r2SCAN run on amorphous InGaZnO4 of low density (5.24 g/cm³), H atom (of a hydroxyl; nearest O at 0.964 and 2.40 Å; its O has In at 2.11 Å (which has 4 O), In at 2.13 Å (5 O)) at an O vacancy holding two H (charge +2; as one H on metal and a hydroxyl; the missing O was bonded to 2 In and 2 Zn; nearest metals In at 2.0 Å, In at 2.2 Å, Zn at 2.2 Å, Zn at 2.3 Å and Ga at 3.4 Å) (remark: such values missed their lab check, which had only other elements; a learned potential made the glass) finished: ²H quadrupole coupling constant C_Q = 0.310 MHz, quadrupole asymmetry parameter η = 0.03